DFT results

orthorhombic Pd4Cu5 (No. 71) / HSEsol / computed band-gap energy 0.00 eV
monoclinic Cd4HfSiO8 (No. 10) / DD-RSH-CAM / computed band-gap energy 3.59 eV